At the r2SCAN level, low-density amorphous InGaZnO$_4$ (mass density 5.53 g/cm³) containing an O_i defect (charge -2, as an oxide ion, with O bonded to Zn at 1.85 Å, Zn at 1.89 Å, In at 2.07 Å) (remark: a learned potential made the glass) shows a highest harmonic frequency from a partial Hessian of the defect atoms only of 675 cm^-1 and an AIM charge q(O) of that atom of -1.26 e.